Q: What does DFT (r2SCAN) give for a neutral Ti-on-Co antisite defect in Ti5Co3 (space group P63/mcm) (32-atom host supercell, Co-rich regime)?
A: The energy of formation is 1.78 eV.

Task: estimate the DFT (LDA) result for a neutral missing Mg atom (next to 10 Mg) in SrMg11Ni (space group P-1) (26-site supercell).
Answer: density of states N(E) averaged over approximately EF ± 0.4 eV 0.544 states/eV per atom

Q: What does MGGAC give for the SrNi2Sb2 (100) surface (space group P4/nmm) (8.9 Å thin film)?
A: The density of states N(E) averaged over approximately EF ± 0.2 eV is 0.589 states/eV per atom.

Task: estimate the rev-vdW-DF2 result for the (010) surface of BaAuSbSe3 (space group P21/m) (4.1 Å film) (remark: doubtful: it includes the strain energy of another functional's geometry).
Answer: surface energy γ 0.44 J/m^2

Q: What does MACE-MPA-0 (machine-learned potential) give for Ba2HgO3 (space group C2/c)?
A: The E_f is -1.91 eV per atom.

Experimentally, Al2S3 (P61) has a band gap of 4.1 eV.
Q: What does PBE0-1/3 give for Al2S3 (space group Cm)?
A: The computed VBM–CBM gap is 4.36 eV.

Q: What does DFT (r2SCAN) give for a neutral missing S atom (next to 1 Hf and 2 V) in Hf2VSnS8 (space group P2/m) (36-site supercell)?
A: The computed largest energy gap near the Fermi level is 0.279 eV and the computed HOMO-LUMO energy gap ΔEHL is 0.279 eV.

Task: estimate the DFT (r2SCAN) result for PdNiCuIn2 (space group P3m1).
Answer: E_f -0.23 eV per atom

Task: estimate the hybrid DFT (HSE06) result for a Rh substitutional on Fe in RbFe2Te3 (space group C2221) (substitution level 1/8) (remark: doubtful: the cells may differ in a second way, such as a distortion that only some of them made, so their differences needn't come from the stated change).
Answer: density of states N(E) averaged over approximately EF ± 0.4 eV 0.049 states/eV per atom

Task: estimate the SG4 result for Rb8K4AsP3 (space group Imm2).
Answer: volume 38.3 Å³/atom

Q: What does DFT (r2SCAN) give for a Si substitutional on Ge in Co4Ga3Ge (space group R3) (substitution level 1/4)?
A: The lattice parameter along the a axis is 6.538 angstrom, the c is 7.854 angstrom, the average distance from the dopant site to its 13 nearest neighbors is 2.608 angstrom and the relative change in volume per atom is -0.509 %.

Q: What does hybrid DFT (HSE06) give for the ZrCo2Ni4 (101) surface (space group I4/mmm) (7.3 Å thin film) (remark: doubtful: it includes the strain energy of another functional's geometry)?
A: The surface energy γ is 1.71 J/m^2.

Q: What does DFT (r2SCAN) give for Ti3Mo2Co (space group P4/mmm)?
A: The magnetic moment per atom is 0.04 μB per atom.

Q: What does DFT-PBEsol give for InHf5N4 (space group C2/m)?
A: The E_f is -1.00 eV per atom.

Q: What does PET-OMAD-S (machine-learned potential) give for SnGe4S3Te2 (space group R3m)?
A: The volume is 22.9 Å³/atom.

Q: What does MS2 give for SbTeCl (space group P3m1)?
A: The computed VBM–CBM gap is 1.08 eV.